Calculated properties

## a parallel bilayer of GaS in AbbA AbbA stacking, under a vertical pressure of 4 GPa, sites lettered from the bottom, anions in capitals
DFT (LDA) results
remark: not checked against measurements
enthalpy (energy) relative to the AbbA BccB stacking: 226.05 meV per unit cell
interlayer spacing d (between the facing atomic planes): 3.247 Å

## a parallel bilayer of GaSe in AbbA AbbA stacking, under a vertical pressure of 1 GPa, sites lettered from the bottom, anions in capitals
DFT (LDA) results
remark: not checked against measurements
enthalpy (energy) relative to the AbbA BccB stacking: 110.15 meV per unit cell
interlayer spacing d (between the facing atomic planes): 3.620 Å